Calculated properties

crystal  symmetry  system  theory  remark  result
reaction Cu(cyclo[CCH2CH2CHCHCH2CH2CH])* → Cu* + cyclo[CCH2CH2CHCHCH2CH2CH]* on Al-terminated θ-CuAl2(001)  -  -  rev-vdW-DF2  this method missed its lab check; the surface itself rearranges; the saddle has no imaginary mode on a rigid slab  E_a from the adsorbed reactant 0.44 eV
CH₃CH₂CH₂* → CH₃CH₂CH* + H* on the Ni/Si-terminated NiSi(010) surface (lattice parameters b < a < c)  -  -  rev-vdW-DF2  this method missed its lab check  E_a from the adsorbed reactant 1.31 eV
CaMgSi₂O₆ in non-crystalline form  -  reaction Si-O + H2O → Si-OH + H-O of one molecule with one Si-O bond, local geometry of one site selected for a low transition state: Si–O 1.7 Å, Si–O–Si 126°, 5 O nearest neighbours at the attacked Si, 2 Si at the leaving O  rev-vdW-DF2 on r2SCAN+rVV10 geometries  not checked against measurements; a learned potential made the glass; other bonds change too; the search is unsure in glasses with a metal  energy of the pre-reaction complex relative to the gas-phase molecule and the bare glass -0.44 eV
Ru(C2H5)Cp(CO)2 adsorbed on Ru(10-15) precovered with 5.9 O per nm²  -  A = 1.69 nm²  optB88-vdW//rev-vdW-DF2  the same calculation in rev-vdW-DF2 missed its lab check on clean surfaces; the layer rearranges into a higher form than its reference, and a lower one may exist; the search may have missed a lower arrangement of the layer  adsorption energy, with more negative values meaning stronger binding -2.51 eV; adsorption energy penalty vs. the clean surface (positive = weaker binding) 0.82 eV
Hf(NEtMe)4 adsorbed on amorphous InGaZnO4 with 6.9 OH per nm²  -  coverage 0.43 per nm², reacted: HfC12H33N4 (with H from the surface, on Ga and O)  r2SCAN+rVV10  not checked against measurements; one small patch, and a learned potential made the glass; the surface is metastable, as it has a lower form; other products may be lower  adsorption energy with surface reaction, referenced to the gas-phase molecule (exothermic negative) -3.67 eV
wurtzite AlN with Mg on 25% of the cation sites and Zr on 25% of the cation sites  -  stress-free, one quasi-random Al24Mg12Zr12N48 cell  hybrid DFT (HSE06)  -  clamped static relative permittivity perpendicular to the c axis 9.93; κ_33 (static, fixed strain) 16.05
gas-phase reaction BiH2(NHtBu) → BiH + tBuNH2  -  -  PBE0-D3(BJ)  -  modulus of the imaginary harmonic frequency of the transition structure 1441 cm^-1; Bi-H distance of the breaking bond at the TS 1.875 Å; Bi-N distance of the breaking bond at the TS 2.294 Å; d(N-H) of the forming bond in the transition state 1.511 Å
lanthanum palladium silicide LaPd₂Si₂  No. 139  (001) single crystal, transport along [100], fully diffuse surface scattering (p = 0)  r2SCAN + a Boltzmann size-effect model  not checked against measurements; its bulk resistivity comes from a calculation that missed its lab check  295 K resistivity of a square nanowire, 5 nm × 5 nm cross-section 59.4 micro-ohm cm; 295 K resistivity of a square nanowire, 10 nm × 10 nm cross-section 42.1 micro-ohm cm; 295 K resistivity of a square nanowire, 20 nm × 20 nm cross-section 33.3 micro-ohm cm
[Bi(CH₃N₅)(OH)(H₂O)₅]2+ (solvent: water)  -  distorted pentagonal bipyramidal, singlet, ligand bound by 1 ring N, protonated at ring N; ligand, in any protonation state: 5-aminotetrazolate  B3LYP-D4/C-PCM with no outer waters  -  highest normal-mode frequency (harmonic) 3824 cm^-1
4H-SiC  No. 186  vacancy on the silicon sublattice next to a magnesium atom occupying a silicon lattice site, 4H polytype, charge +1, spin 3/2, on the quasi-cubic site of Si and the quasi-cubic site of Si, about C1 symmetry, nucleus: Si with 4 C at 1.85 to 1.90 Å, 1.85 Å from the atom with the most spin  hybrid DFT (HSE06)  a state with opposed spins is lower; the ground state is unsure; the isotropic part lacks core polarization  eigenvalue of A(²⁹Si) closest to zero 17.9 MHz; median-magnitude eigenvalue of A(²⁹Si) 18.6 MHz; largest-magnitude principal value of the ²⁹Si hyperfine tensor 19.7 MHz
dysprosium oxide Dy₂O₃  No. 206  calcium atom occupying a dysprosium lattice site, at the 8a Wyckoff position with 6 O nearest neighbours, average distance 2.28 Å  DD-RSH-CAM  -  nearest-neighbour distance d_NN of Ca (neighbour: O), charge +2 2.19 Å; Δr(Ca) from the lattice site, q = +2 0.39 Å; nearest-neighbour distance d_NN of Ca (neighbour: O), charge +1 2.20 Å; Δr(Ca) from the lattice site, q = +1 0.33 Å; nearest-neighbour distance d_NN of Ca (neighbour: O), charge 0 2.25 Å; Δr(Ca) from the lattice site, q = 0 0.11 Å
the reactant complex of the gas-phase ligand exchange AlCl3 + Al(N(CH3)2)3 → Al(N(CH3)2)Cl2 + Al(N(CH3)2)2Cl  -  singlet  r2SCAN-D4//ωB97X-D3(BJ)  not checked against measurements  relative enthalpy at 298 K (vs. separated reactants) -44.4 kJ/mol
cyclo[CCHCHCHCHCH]_ads → cyclo[CCCHCHCHCH]_ads + H_ads at the molybdenum (321) surface  -  -  optB88-vdW//rev-vdW-DF2  not checked against measurements  reaction energy at infinite separation of the adsorbed species -0.59 eV
adatom of H on free-standing monolayer MoS2 (2H) under 2% biaxial tension  -  -  dielectric-dependent range-separated hybrid r2SCAN  a charge is only barely stable; such values missed their lab check  acceptor ionization energy (0/-1) 2.17 eV; (0/-1) defect level below the bottom of the conduction band 0.06 eV; (0/-1) charge transition level relative to the vacuum level -4.33 eV
wurtzite Al₀.₆₇Sc₀.₃₃N with 50% Ga on the cation sublattice  -  zero stress, single Ga₂₄Sc₁₆Al₈N₄₈ SQS, monodomain state  DFT (r2SCAN)  the same calculation in r2SCAN+rVV10 missed its lab check  d33 12.8 pm/V; d31 -5.0 pm/V; d15 -2.9 pm/V; effective piezoelectric coefficient d33,f of a clamped film along c 7.59 pm/V
the gas-phase ligand exchange WOCl4 + SiH2I2 → WOCl3I + SiH2ClI  -  -  r2SCAN-D4//ωB97X-D3(BJ)  not checked against measurements  enthalpy of reaction at 298 K -2.6 kJ/mol
gallium and tantalum co-doped tetragonal-phase ZrO₂ (P42/nmc), at 12.5% and 12.5% of cation sites, respectively  -  fully relaxed, single Zr₂₄Ga₄Ta₄O₆₄ SQS  DFT (r2SCAN)  the same calculation in r2SCAN+rVV10 missed its lab check; the tetragonal cell is distorted, and is tetragonal only on average  mean static dielectric constant at fixed strain 55.2; lowest principal static κ at fixed strain 18.7; middle principal static relative permittivity at fixed strain 53.4; maximum principal value of the clamped static dielectric tensor (constant strain) 93.5
diamond cubic Si  No. 227  interstitial nitrogen, charge 0, Cs symmetry, local vibrational mode: the highest of 4  DFT (r2SCAN)  -  Δω_harm (¹⁴N → ¹⁵N at the defect N) -22.8 cm^-1; ²⁸Si→³⁰Si isotope shift of the harmonic frequency for one Si atom 1.73 Å from the defect's N -3.9 cm^-1
monoclinic HfO₂  No. 14  interstitial hydrogen next to an aluminum atom occupying a hafnium lattice site, charge +1, spin 1/2, about C1 symmetry, nucleus: H with 1 O at 0.97 Å, part of the defect, 3.09 Å from the atom with the most spin  hybrid DFT (HSE06)  a lower, rearranged state exists  smallest-magnitude principal value of the ¹H hyperfine tensor -1.52 MHz; median-magnitude eigenvalue of A(¹H) 3.66 MHz; ¹H A-tensor principal component of greatest magnitude -3.99 MHz
the aqueous cleavage of the Y-O bond of YF2(H2O)-OY(OH)2(H2O) (a cluster model of Y2O3) by HF  -  3 further explicit waters, etchant at 1 mol/L, a path on which the metal first binds the new group  r2SCAN-D4/SMD//B3LYP-D4  this method missed its lab check; in ωB97M-V/SMD it lies below a neighboring minimum, so is no barrier from that side; includes the metal's uptake of water; the metal may hold too few waters; forms with a further bridge, which can be much lower, were left out  TS2 free energy vs. free reactants (2 H transfers, 25 °C) -93.9 kJ/mol
CH3CH(CH3)CH(CH3)CH3 adsorbed on Ru/Si-terminated CsCl-type RuSi(110)  -  -  rev-vdW-DF2  this method missed its lab check  adsorption energy, with more negative values meaning stronger binding -0.60 eV; formation energy ΔE_f with respect to gaseous CH₄ and H₂ 2.56 eV
Ga-Zn-O in the amorphous phase (Ga:Zn at. ratio 5:1)  -  O vacancy (charge +1; the missing O was bonded to 3 Ga; nearest metals Ga at 2.0 Å, Ga at 2.4 Å, Ga at 2.5 Å, Ga at 3.1 Å and Zn at 3.5 Å)  DFT (r2SCAN)  not checked against measurements; a learned potential made the glass; this form is never the stable one in HSE06  standard deviation of the full EPR spectrum due to In, Ga and H hyperfine splittings 153.7 mT; RMS field spread σ_B of the whole In, Ga and H EPR hyperfine pattern about its center of gravity (largest single-nucleus contribution excluded) 6.2 mT; spin PR (fraction of the ~170-atom supercell) 0.020
clean W(100) surface  -  one impact of a neutral 8 eV He atom, incident along the normal, on a line that passes 0.46 Å from W at the top and 1.80 Å from W 1.5 Å below the top, slab at 0 K, at the moment of the greatest force on the projectile  PBEsol on r2SCAN geometries  not checked against measurements; one trajectory, not a mean  potential energy V (zero for the slab at rest with the projectile far away) 6.84 eV
MoO₂* → MoO* + O* on Si-terminated tetragonal MoSi₂(112) with 12.1 O/nm² preadsorbed  -  A = 1.24 nm²  RPBE//rev-vdW-DF2  the surface itself rearranges; the layer rearranges into a higher form than its reference, and a lower one may exist; the layer has a lower arrangement that the search missed; may include a further rebuilding of the surface  E_a from the adsorbed reactant 1.25 eV
B₄C  No. 8  interstitial titanium  hybrid DFT (HSE06)  -  nearest-neighbour distance d_NN of Ti (neighbour: C), charge +4 1.90 Å; nearest-neighbour distance d_NN of Ti (neighbour: B), charge +3 2.07 Å; nearest-neighbour distance d_NN of Ti (neighbour: B), charge +2 2.01 Å; nearest-neighbour distance d_NN of Ti (neighbour: C), charge +1 1.99 Å; nearest-neighbour distance d_NN of Ti (neighbour: B), charge 0 1.94 Å; nearest-neighbour distance d_NN of Ti (neighbour: B), charge -1 1.95 Å
noncentrosymmetric orthorhombic Pca2₁ polymorph of ZrO₂  -  (111) film, biaxial strain ε = 0%, uniform switching, spacer layer becoming polar and polar layer becoming spacer  DFT (r2SCAN)  the same calculation in r2SCAN+rVV10 missed its lab check; real films switch at far lower fields  intrinsic coercive field from the maximum slope of the switching path, forward 10.2 MV/cm; intrinsic coercive field from the maximum slope of the switching path, backward 10.6 MV/cm
reaction Rh(acac)3* → Rh(CH3C(O)CC(CH3)O)(acac)2* + H* on Al/Rh-terminated RhAl(110)  -  acac: acetylacetonate  harmonic transition-state theory on RPBE//rev-vdW-DF2  -  log10 of the reactive sticking coefficient at 300 °C -28.8
clean (100) surface of MgO  -  O atom (bonded to H and O, and to Mg of the surface; donating an H bond to O; one of 2 alike) of intact adsorbed H2O2, coverage 0.71 × 10¹⁴ cm⁻²  r2SCAN on r2SCAN+rVV10 geometries  less sure, as electrons probably drifted into a level that the hole pulls down  net Bader charge of the core-ionized oxygen atom, core-hole charge included -0.43 e; number of electrons gained by the adsorbate on core-hole formation from Bader analysis, which overestimates the charge transfer 0.34
beta-Ga₂O₃  No. 12  tungsten atom occupying a gallium lattice site, charge +2, spin 1/2, on the Ga site with 6 O at a mean 2.00 Å, about Cs symmetry, nucleus: O with 1 W at 1.91 Å and 2 Ga at 1.93 Å, 1.91 Å from the atom with the most spin  r2SCAN on HSE06 geometries  -  ¹⁷O quadrupole coupling constant 3.73 MHz; net unpaired spin inside the atomic Voronoi polyhedron -0.006 electrons
methylated amorphous SiO₂ as a model for SiOCH, with 2.8 Si–CH₃ nm⁻² and 1.4 OH nm⁻²  -  bis(ethylcyclopentadienyl)ruthenium adsorbed on a full inhibitor layer of butanoic acid (bound by nPrCOOH + OH* → C4H7O2* + H2O; 0.7 per nm²), supercell area of 1.45 nm²  r2SCAN+rVV10  one patch of a glass that a learned potential made; the slab may have a lower form  nearest-neighbor distance from the molecule's C to surface Si 3.53 Å; precursor Ru height above the top non-hydrogen atom of the undisturbed layer 1.4 Å; adsorbate net charge from Bader analysis 0.01 e
adsorbed cyclo[CH(SiCl₂)CHCHCHCH] on the Ni-terminated δ-Ni₂Si(100) surface (axes b < a < c)  -  -  r2SCAN+rVV10//rev-vdW-DF2  the same calculation in rev-vdW-DF2 missed its lab check  E_f (vs. HCl(g), SiH₄(g), CH₄(g), H₂(g)) 1.73 eV
bare Co(0001)  -  C atom (bonded to 3 H and N; one of 2 alike) of intact adsorbed SiMe3(NMe2), coverage 1.19 per nm²  r2SCAN ΔSCF on r2SCAN+rVV10 geometries  not checked against measurements  C 1s BE shift from C attached to 3 H and one N in TMSDMA vapor, after addition of the adsorbate-free substrate's work function -0.62 eV; initial-state C 1s binding-energy shift vs. C bound to 3 H and N in gas-phase (dimethylamino)trimethylsilane, after adding the adsorbate-free substrate's work function 1.71 eV; ΔBE_final(C 1s) (screening term, vs C bonded to 3 H and N in gas-phase Me3SiNMe2, adsorbate-free surface WF added) -2.33 eV